CSn (P4₂/mnm, tetragonal)
functional: AM05
volume per atom: 17.1 A^3/atom

ordered ZrVSi₀.₂₅Ge₀.₇₅ (I4mm, tetragonal)
functional: PET-MAD-S 1.6 (machine-learned potential)
volume per atom: 16.8 A^3/atom

ordered Ba₀.₅Ca₀.₅ (Fd3̄m, cubic)
functional: DFT (PBEsol)
volume per atom: 47.8 A^3/atom

L12 CrNi3 (Pm-3m)
functional: MACE-MPA-0 (machine-learned potential)
volume per atom: 11.3 A^3/atom

Pd8NiPt (Cmmm)
functional: PET-OMat-S (machine-learned potential)
volume per atom: 14.9 A^3/atom

Ca₅MgS₆ (C2/m, monoclinic)
functional: r2SCAN meta-GGA
volume per atom: 22.2 A^3/atom

As₂CdZn₂ (R3̄m, rhombohedral)
functional: r²SCAN+rVV10
volume per atom: 21.3 A^3/atom

F₆K₂NaZn (I4/m, tetragonal)
functional: r2SCAN meta-GGA
remark: doubtful
volume per atom: 14.1 A^3/atom

NiSiTa (F4̄3m, cubic), (001) plane strained biaxially by +1%
functional: TM
volume per atom: 14.9 A^3/atom

Li₂SSe₃SiSr (Cm, monoclinic)
functional: DFT (PBEsol)
volume per atom: 22.1 A^3/atom

LiSe₂Ta (P6̄m2, hexagonal)
functional: r2SCAN meta-GGA
volume per atom: 18.6 A^3/atom

Lu₂O₁₂Sc₄Ta (P1, triclinic)
functional: MACE-MPA-0 (machine-learned potential)
volume per atom: 12.2 A^3/atom

AuCuTaZn (F4̄3m, cubic)
functional: PET-OMat-S (machine-learned potential)
volume per atom: 15.7 A^3/atom

Ru₃V (P6₃/mmc, hexagonal)
functional: SevenNet-l3i5 (machine-learned potential)
volume per atom: 13.8 A^3/atom

LuSbI6 (C2), +1% biaxial strain in the (001) plane
functional: rVV10
volume per atom: 42.1 A^3/atom

Ga3Al2PAs4 (R3m)
functional: GFN1-xTB (tight binding)
volume per atom: 22.7 A^3/atom